[PET-OMat-S+D3(BJ) (machine-learned potential)] Y₂InN₃ (space group Immm): heat of formation = -1.25 eV per atom
[GGA-PBEsol] PrBi₂O₄I (space group P4/mmm), pressure: 4 GPa: total magnetic moment per atom = 0.23 μ_B/atom